Computed values

| Formula | Symmetry | Case | Functional | Remark | Result |
|---|---|---|---|---|---|
| iridium | Fm-3m, No. 225 | S–vacancy complex, vacancies in thermal equilibrium, S2 partial pressure of 1 bar, neglecting compound formation | RPBE on rescaled r2SCAN geometries | not checked against measurements | log₁₀ solubility of S (S/host atomic ratio) at 100 °C -30.1; log₁₀ solubility of S (S/host atomic ratio) at 400 °C -18.4; log₁₀ solubility of S (S/host atomic ratio) at 800 °C -12.9 |
| NiSi | Pnma | interstitial S, S takes a site of Ni and pushes that atom out, under 1 bar each of H2S and H2, if no compound forms | PBEsol on rescaled r2SCAN geometries | not checked against measurements | log₁₀ solubility of S (S/host atomic ratio) at 100 °C -48.9; log₁₀ solubility of S (S/host atomic ratio) at 400 °C -28.4; log₁₀ solubility of S (S/host atomic ratio) at 800 °C -18.7 |
| copper dialuminide | I4/mcm, No. 140 | S at an interstitial site (S_i), at 1 bar S2, assuming no compound formation | r2SCAN+rVV10 on rescaled r2SCAN geometries | not checked against measurements; beyond the dilute limit, so only a formal value | log₁₀ solubility of S (S/host atomic ratio) at 100 °C -1.2 |
| titanium aluminide | P4/mmm, No. 123 | S at an interstitial site (S_i), at 1 bar S2, assuming no compound formation | PBEsol on rescaled r2SCAN geometries | not checked against measurements; run without spin, though r2SCAN would give the crystal moments | log₁₀ solubility of S (S/host atomic ratio) at 800 °C -2.4 |